1. 4H-SiC (space group P63mc), Mn on Si's site, 4H polytype, charge 0, spin 3/2, on the hexagonal site of Si, about C3v symmetry, nucleus: C with 3 Si at 1.87 to 1.89 Å and 1 Mn at 1.97 Å, 1.97 Å from the atom with the most spin, mean of 3 alike: PBEsol on HSE06 geometries (remark: may be spin-contaminated) carbon-13 contact hyperfine coupling -11.5 MHz, ¹³C anisotropic hyperfine parameter b (A∥ = a + 2b) -1.70 MHz, Voronoi spin population of the atom -0.038 electrons
2. C (space group Fd-3m), Ti on C's site, charge -1, spin 1/2, about D2d symmetry, nucleus: C with 4 C at 1.53 to 1.55 Å, 4.37 Å from the atom with the most spin, mean of 8 alike: DD-PBE0 on HSE06 geometries carbon-13 contact hyperfine coupling 3.40 MHz, ¹³C anisotropic hyperfine parameter b (A∥ = a + 2b) 0.23 MHz, Voronoi spin population of the atom 0.001 electrons